Calculated properties

quartz (silicon dioxide) in #154, Li(i)-Al(Si) complex, charge -1, spin 1/2, about C1 symmetry, nucleus: Si with 4 O at 1.65 to 1.73 Å, with the most spin by DD-PBE0 on HSE06 geometries (remark: this charge is never the stable one; the isotropic part lacks core polarization) -> isotropic ²⁹Si hyperfine parameter A_iso -383 MHz, ²⁹Si dipolar hyperfine coupling T (A∥ = a_iso + 2T) -24.2 MHz
4H-carborundum, O(i)-S(C) complex, 4H polytype, charge +1, spin 1/2, on the quasi-cubic site of C, about C1 symmetry, nucleus: Si with 4 C at 1.80 to 1.89 Å, 1.8 Å from the atom with the most spin by DD-PBE0 on HSE06 geometries (remark: this charge is never the stable one; the isotropic part lacks core polarization) -> isotropic ²⁹Si hyperfine parameter A_iso 26.7 MHz, ²⁹Si dipolar hyperfine coupling T (A∥ = a_iso + 2T) -1.83 MHz
elemental silicon (Si), Li(i)-Au(Si) complex, charge -1, spin 1/2, about C1 symmetry, nucleus: Si with 4 Si at 2.35 to 2.37 Å, 5.88 Å from the atom with the most spin by DD-PBE0 on HSE06 geometries (remark: the isotropic part lacks core polarization) -> isotropic ²⁹Si hyperfine parameter A_iso -20.4 MHz, ²⁹Si dipolar hyperfine coupling T (A∥ = a_iso + 2T) -3.46 MHz
β-trisilicon tetranitride in #176, Os(Si), charge -1, spin 1/2, about Cs symmetry, nucleus: Si with 4 N at 1.67 to 1.78 Å, 2.71 Å from the atom with the most spin by r2SCAN on HSE06 geometries (remark: the isotropic part lacks core polarization) -> isotropic ²⁹Si hyperfine parameter A_iso -3.33 MHz, ²⁹Si dipolar hyperfine coupling T (A∥ = a_iso + 2T) -1.49 MHz
Si2N2O in Cmc21, Mn on Si's site, charge -1, spin 2, about C1 symmetry, nucleus: Si with 1 O at 1.63 Å and 3 N at 1.68 to 1.73 Å, 2.96 Å from the atom with the most spin by r2SCAN on HSE06 geometries (remark: the isotropic part lacks core polarization) -> isotropic ²⁹Si hyperfine parameter A_iso -5.53 MHz, ²⁹Si dipolar hyperfine coupling T (A∥ = a_iso + 2T) -0.64 MHz